Calculated properties

Compound & Case & Functional & Remark & Result \\
\hline
surface-hydroxylated m-HfO2(-111) (2.3 OH_t and 2.3 OH_br per nm²) & surface Hf atom (bonded to 6 O, and to O of the adsorbate; 1.6 Å below the adsorbate-free surface's top heavy atom; one of 2 alike) beside intact adsorbed Si(nPr)(OMe)3, adsorption density 0.76 nm⁻² & r²SCAN ΔSCF on r²SCAN+rVV10 geometries & its lab check passed, but had no case like this; less sure for a transition metal in a compound & Hf 4f7/2 CLS relative to the substrate component 0.09 eV; initial-state component of the Hf 4f7/2 binding energy shift with respect to the substrate line -0.03 eV; final-state term of ΔE_B(Hf 4f7/2) relative to the substrate peak 0.12 eV \\
α-cristobalite SiO2 (101) with silanol number α_OH = 4.9 nm⁻² (single silanols) & Hf atom (in C4H13HfN2O; bonded to 2 N and O, and to 2 O of the surface) of the adsorbed product of the step O-Hf(C5H5)(NMe2)2* + H2O → O-Hf(NMe2)2(OH)* + CpH (earlier: HfCp(NMe2)3 binds at O-H and loses NMe2 as HNMe2), adsorption density 0.61 nm⁻² & r²SCAN ΔSCF on r²SCAN+rVV10 geometries & not checked against measurements; the product may have lower forms; less sure for a transition metal in a compound & hafnium 4f7/2 binding energy minus that of hafnium bonded to 3 nitrogen and 5 carbon atoms in gaseous HfCp(NMe2)3 1.38 eV; initial-state part of the Hf 4f7/2 shift (relative to Hf bonded to 3 N and 5 C in gaseous HfCp(NMe2)3) 1.51 eV; final-state (screening) part of the Hf 4f7/2 shift (relative to Hf bonded to 3 N and 5 C in gaseous HfCp(NMe2)3) -0.13 eV \\